DFT results

| Compound | Space group | Case | Theory | Remark | Result |
|---|---|---|---|---|---|
| fluorinated monoclinic HfO2(-111), with 18.3 F per nm² | - | surface Hf atom (bonded to 4 F and 4 O; 2.2 Å below the adsorbate-free surface's top heavy atom) beside intact adsorbed Mo(CO)6, coverage 0.76 per nm² | r2SCAN on r2SCAN+rVV10 geometries | the surface is metastable, as it has a lower form; a bond of the surface opens; less sure, as electrons probably drifted into a level that the hole pulls down | Bader charge on Hf in the core-hole state, including the charge of the hole 2.89 e |
| pristine molybdenum (110) substrate | - | Hf atom (bonded to 4 I, and to 4 Mo of the surface) of intact adsorbed HfI4, surface coverage 0.89 nm⁻² | r2SCAN on r2SCAN+rVV10 geometries | partly dissociated, with a bond stretched by over 18% | Q_Bader of Hf (ground state) 1.27 e; Bader charge on Hf in the core-hole state, including the charge of the hole 0.75 e; Bader electrons gained by the adsorbate upon core-hole creation (overestimates the charge transfer) 1.36 |
| a-SiO2 with OH coverage of 4.1 nm⁻² | - | Hf atom (in C2H6HfO2; bonded to 2 O, and to 3 O of the surface) of the adsorbed product of the step O-H* + O-Hf(OMe)3* → (O)2Hf(OMe)2* + MeOH (earlier: Hf(OMe)4 monomer binds at O-H and loses OMe as MeOH), surface coverage 0.69 nm⁻² | r2SCAN on r2SCAN+rVV10 geometries | one small patch, and a learned potential made the glass; the surface is metastable, as it has a lower form; the product may have lower forms | Q_Bader of Hf (ground state) 2.62 e; Bader charge on Hf in the core-hole state, including the charge of the hole 2.78 e; Bader electrons gained by the adsorbate upon core-hole creation (overestimates the charge transfer) 0.43 |
| β-Si3N4(0001) with 6.0 NH2 and 6.0 NH per nm² | - | Hf atom (in Cl2Hf; bonded to 2 Cl, and to 4 N of the surface) of the adsorbed product of the step N-H* + N-HfCl3* → (N)2HfCl2* + HCl (earlier: HfCl4 binds at N-H and loses Cl as HCl), coverage 0.67 per nm² | r2SCAN on r2SCAN+rVV10 geometries | the product may have lower forms | Q_Bader of Hf (ground state) 2.43 e; Bader charge on Hf in the core-hole state, including the charge of the hole 2.43 e; Bader electrons gained by the adsorbate upon core-hole creation (overestimates the charge transfer) 0.67 |
| Ta | No. 229 | Hf solute atom at an Ta lattice site, coherent TB on (112),, after in-plane rigid-body translation from the ideal configuration | DFT-r2SCAN | - | QTAIM charge of Hf in the site adjacent to the fault plane 0.93 e; d_min(Hf–X) at the site nearest the fault plane, X = any neighboring atom 2.859 Å; Bader charge of Hf far from the fault 0.94 e; shortest interatomic distance to Hf at a site far from the fault 2.917 Å; V_rel (far from the fault) 3.4 Å³ |
| pristine tungsten (110) substrate | - | Hf atom (bonded to 4 F, and to W of the surface) of intact adsorbed HfF4, surface coverage 0.88 nm⁻² | r2SCAN on r2SCAN+rVV10 geometries | - | Q_Bader of Hf (ground state) 2.23 e; Bader charge on Hf in the core-hole state, including the charge of the hole 1.90 e; Bader electrons gained by the adsorbate upon core-hole creation (overestimates the charge transfer) 1.20 |
| clean wurtzite ZnO(10-10) | - | Hf atom (in C9H24HfN3; bonded to 3 N, and to 2 O of the surface) of the adsorbed product of the step Hf(NEtMe)4 → Hf(NEtMe)3* + NEtMe*, surface coverage 0.75 nm⁻² | r2SCAN on r2SCAN+rVV10 geometries | the product may have lower forms | Q_Bader of Hf (ground state) 2.44 e; Bader charge on Hf in the core-hole state, including the charge of the hole 2.46 e; Bader electrons gained by the adsorbate upon core-hole creation (overestimates the charge transfer) 0.42 |
| pristine ruthenium (0001) substrate | - | Hf atom (bonded to 4 N, and to 2 Ru of the surface) of intact adsorbed Hf(NEtMe)4, surface coverage 0.63 nm⁻² | r2SCAN on r2SCAN+rVV10 geometries | - | Q_Bader of Hf (ground state) 2.20 e; Bader charge on Hf in the core-hole state, including the charge of the hole 1.99 e; Bader electrons gained by the adsorbate upon core-hole creation (overestimates the charge transfer) 0.97 |
| 2×1-reconstructed Si(100) slab with both atoms of every dimer singly H-terminated | - | Hf atom (in Cl3Hf; bonded to 3 Cl, and to Si of the surface) of the adsorbed product of the step Si-H* + HfCl4 → Si-HfCl3* + HCl, surface coverage 0.85 nm⁻² | r2SCAN on r2SCAN+rVV10 geometries | the product may have lower forms; less sure, as electrons probably drifted into a level that the hole pulls down | Bader charge on Hf in the core-hole state, including the charge of the hole 1.81 e; Bader electrons gained by the adsorbate upon core-hole creation (overestimates the charge transfer) 0.75 |